{"compound": "Ni1 Sc1", "space_group": "Pm-3m", "method": "DFT (r2SCAN)", "shear modulus μ [GPa]": 48.9, "Young's modulus of elasticity [GPa]": 129, "Poisson's ratio σ": 0.32, "D_calc [g/cm^3]": 5.53, "bulk modulus (K) [GPa]": 117, "universal anisotropic index": 0.01}
{"compound": "Ir1 Na5 O6", "space_group": "C2/m", "method": "DFT (r2SCAN)", "5d-projected electron count per Ir site in the occupied bands": 5.9, "centre of gravity of the occupied Ir 5d states with respect to the Fermi energy [eV]": -5.66, "2p-projected electron count per O site in the occupied bands": 5.0, "centre of gravity of the occupied O 2p states with respect to the Fermi energy [eV]": -2.42}
{"compound": "Cu3 Se4 Zr1", "space_group": "Amm2", "method": "DFT (r2SCAN)", "zz component of the Zr electric-field-gradient tensor in its principal axis system [×10²¹ V/m²]": -8.69, "quadrupole asymmetry parameter for zirconium": 0.06, "absolute value of eQV_zz/h at the zirconium nucleus [MHz]": 37.0, "frequency of the uppermost Zr NQR line [MHz]": 11.1}
{"compound": "Ag1 La4 N1", "space_group": "Pmmn", "method": "DFT (r2SCAN)", "absorption cross section per particle volume (C_abs/V) for a small sphere immersed in water, 400 to 700 nm [μm²/μm³]": 30, "absorption cross section per particle volume (C_abs/V) for a small sphere immersed in water, 700 to 1350 nm [μm²/μm³]": 7.4}
{"compound": "Au4 Cu1 Sn1", "space_group": "Pmmm", "method": "DFT (r2SCAN)", "volume per atom [Å^3/atom]": 17.9}
{"compound": "NaBiMoO4(SO4)", "space_group": "I-4", "method": "DFT (r2SCAN)", "Bader partial charge averaged over Na sites [e]": 0.91, "Bader partial charge averaged over Bi sites [e]": 2.18, "Bader partial charge averaged over Mo sites [e]": 2.76, "Bader partial charge averaged over S sites [e]": 4.05, "Bader partial charge averaged over O sites [e]": -1.24}
{"compound": "As4 Cd2 Ge1 Si1", "space_group": "I-4", "method": "r2SCAN+rVV10", "electron density-of-states effective mass [m_e]": 0.058, "conduction-band effective DOS at 300 K [per cm³]": 3.5e+17, "energy separation to the next conduction band [eV]": 0.74, "hole effective mass [m_e]": 0.28, "effective hole mass for density of states calculations [m_e]": 0.32, "effective density of states in the valence band at 300 K [per cm³]": 4.6e+18}
{"compound": "C5H4O2N4", "space_group": "P-1", "method": "r2SCAN+rVV10", "Bader partial charge averaged over C sites [e]": 1.27, "Bader partial charge averaged over H sites [e]": 0.35, "Bader partial charge averaged over O sites [e]": -1.24, "Bader partial charge averaged over N sites [e]": -1.32}
{"compound": "delafossite CoPtO2", "method": "r2SCAN+U", "unscreened plasma frequency [eV]": 4.88, "Fermi velocity vF (rms) [×10⁵ m/s]": 10.4, "ρ·λ [×10⁻¹⁶ Ω m²]": 22.0, "largest principal value of ωp [eV]": 5.98, "resistivity scaling figure of merit ρλ for the best axis [×10⁻¹⁶ Ω m²]": 14.7}
{"compound": "Ag2 Co1 F7 Sc1", "space_group": "Imma", "method": "r2SCAN+U shifted to the HSE06 gap", "refractive index na at 589 nm": 1.63, "refractive index along the b axis at 589 nm": 1.62, "RI at 589 nm (along c)": 1.62}
{"compound": "Ag1 Ba1 Se2", "space_group": "P4/nmm", "method": "r2SCAN+rVV10", "width of the energy range where the principal components of Re ε differ in sign [eV]": 1.54, "average interband ε₂ between 800 and 2500 nm": 0.23}
{"compound": "Bi1 Hf1 Nb1 O6", "space_group": "P42nm", "method": "DFT (r2SCAN)", "Pugh's ductility index (B/G)": 2.42, "longitudinal wave speed cL [km/s]": 6.06, "shear wave velocity [km/s]": 3.13, "average speed of sound [km/s]": 3.50, "Debye temperature θD [K]": 438, "minimum lattice thermal conductivity [W/m·K]": 1.2}
{"compound": "Ba1 C4 Co3 O12", "space_group": "R3", "method": "r2SCAN+U", "elastic tensor component C15 [GPa]": 1.7}
{"compound": "In1 Y3", "space_group": "Immm", "method": "DFT (r2SCAN)", "average interband ε₂ between 800 and 2500 nm": 32}
{"compound": "Bi2 Ca6 N1 O1", "space_group": "Fm-3m", "method": "DFT (r2SCAN)", "bulk elastic modulus [GPa]": 57}
{"compound": "In4 Pt4 Y3", "space_group": "Immm", "method": "DFT (r2SCAN)", "zz component of the In electric-field-gradient tensor in its principal axis system [×10²¹ V/m²]": -9.59, "quadrupole asymmetry parameter for indium": 0.36, "absolute value of eQV_zz/h at the indium nucleus [MHz]": 179, "frequency of the uppermost In NQR line [MHz]": 29.5}